Computed values

Q: What does DFT (r2SCAN) give for SnAlV$_4$ (P4/mmm, tetragonal)?
A: The average Bader volume of V is 13.8 Å³, the average Bader volume of Al is 15.0 Å³ and the average Bader volume of Sn is 21.9 Å³.

Q: What does DFT (r2SCAN) give for Ca$_6$Ge$_5$N$_2$ (Pmmn, orthorhombic)?
A: The average Bader volume of Ca is 14.5 Å³, the average Bader volume of Ge is 31.1 Å³ and the average Bader volume of N is 19.4 Å³.

Q: What does DFT (r2SCAN) give for WRh2Cu (Pmmn)?
A: The average Bader volume of W is 13.5 Å³, the average Bader volume of Rh is 15.1 Å³ and the average Bader volume of Cu is 10.7 Å³.

Q: What does DFT (r2SCAN) give for Zn$_8$MgSc$_2$ (Immm, orthorhombic)?
A: The average Bader volume of Sc is 11.5 Å³, the average Bader volume of Mg is 7.2 Å³ and the average Bader volume of Zn is 19.0 Å³.

Task: estimate the DFT (r2SCAN) result for BaMnO2Se (Cmcm).
Answer: average Bader volume of Ba 26.0 Å³, average Bader volume of Mn 9.1 Å³, average Bader volume of O 15.5 Å³ and average Bader volume of Se 37.2 Å³

Task: estimate the DFT (r2SCAN) result for Ba2Pd2Zn3 (C2/m).
Answer: average Bader volume of Ba 28.6 Å³, average Bader volume of Pd 24.3 Å³ and average Bader volume of Zn 19.9 Å³

Task: estimate the DFT (r2SCAN) result for Ag$_2$Ca$_3$Ge$_2$ (Pbcm, orthorhombic).
Answer: average Bader volume of Ca 15.1 Å³, average Bader volume of Ag 26.3 Å³ and average Bader volume of Ge 33.2 Å³

Q: What does DFT (r2SCAN) give for Al$_3$Pd$_2$U (P6/mmm, hexagonal)?
A: The average Bader volume of U is 22.1 Å³, the average Bader volume of Pd is 24.5 Å³ and the average Bader volume of Al is 11.7 Å³.

Task: estimate the DFT (r2SCAN) result for BaPF (Cmcm, orthorhombic).
Answer: average Bader volume of Ba 24.6 Å³, average Bader volume of P 27.9 Å³ and average Bader volume of F 14.8 Å³

Task: estimate the r²SCAN+U result for Li2GeVO5 (P4/nmm).
Answer: average Bader volume of Li 3.2 Å³, average Bader volume of Ge 7.6 Å³, average Bader volume of V 7.6 Å³ and average Bader volume of O 14.8 Å³

Q: What does DFT (r2SCAN) give for AlCu$_2$Sc$_6$ (Immm, orthorhombic)?
A: The average Bader volume of Sc is 15.8 Å³, the average Bader volume of Cu is 26.3 Å³ and the average Bader volume of Al is 37.7 Å³.

Task: estimate the DFT (r2SCAN) result for Zn4ZrTiO8 (C2/m).
Answer: average Bader volume of Zn 9.9 Å³, average Bader volume of Zr 9.8 Å³, average Bader volume of Ti 6.9 Å³ and average Bader volume of O 12.8 Å³

Task: estimate the DFT (r2SCAN) result for Zr3CoSi2 (Pnma).
Answer: average Bader volume of Zr 15.4 Å³, average Bader volume of Co 16.3 Å³ and average Bader volume of Si 22.0 Å³

Q: What does DFT (r2SCAN) give for Bi$_2$AlAu$_3$ (Pm, monoclinic)?
A: The average Bader volume of Au is 24.4 Å³, the average Bader volume of Al is 7.9 Å³ and the average Bader volume of Bi is 25.6 Å³.

Q: What does DFT (r2SCAN) give for NdMg (Pm-3m)?
A: The average Bader volume of Nd is 30.7 Å³ and the average Bader volume of Mg is 28.3 Å³.

Task: estimate the DFT (r2SCAN) result for Rh$_2$Ba$_5$ (C2/c, monoclinic).
Answer: average Bader volume of Ba 37.7 Å³ and average Bader volume of Rh 42.5 Å³